Simulation summary

Q: What does rev-vdW-DF2//r²SCAN+rVV10 give for the etch step (*N)SiF3 + H2O(g) → *NH + SiF3(OH)(g) (H2O breaking the last Si-N back bond; once the site has reacted with 2 HF) on β-Si3N4(0001) at surface densities of 6.0 F nm⁻² and 6.0 NH nm⁻² (computational cell spanning 1.50 nm² in the surface plane) (remark: not checked against measurements)?
A: The reactant adsorption energy (negative if bound) is -0.44 eV, the overall reaction energy (isolated reactants to isolated products) is -0.47 eV, the ΔE (separated reactants → adsorbed products) is -0.71 eV and the desorption energy of the gas-phase product is 0.24 eV.

Q: What does RPBE//r²SCAN+rVV10 give for the etch step (*O)3Si(OH) + H2O(g) → (*O)2Si(OH)2 + *OH (H2O breaking the Si-O back bond, with a neighbouring group of the surface as the proton's relay) on α-cristobalite SiO2(101) surface with 4.9 NH2 groups per nm² (computational cell spanning 1.63 nm² in the surface plane) (remark: not checked against measurements; the surface is metastable, as it has a lower form)?
A: The reactant adsorption energy (negative if bound) is -0.25 eV, the ΔE (separated reactants → product) is 0.48 eV and the reaction energy E_rxn of product formation at the best site located, referenced to infinitely separated reactants is 0.39 eV.

Q: What does r²SCAN+rVV10 give for the etch step Br2(g) → Br (held as an anion, near the surface but with no covalent bond to it) + Br (on the site's own Si and its neighbour Si), with the surface's Si-Si (the named bond) parted (the first reaction of Br2 near the Si-Si chain bond of (*Si)(*SiH)SiBr2; once the site has reacted with 1 HBr) on Si(110) surface with each topmost Si atom bonded to one H atom (computational cell spanning 1.25 nm² in the surface plane) (remark: not checked against measurements)?
A: The reactant adsorption energy (negative if bound) is -0.39 eV and the ΔE (separated reactants → product) is -0.17 eV.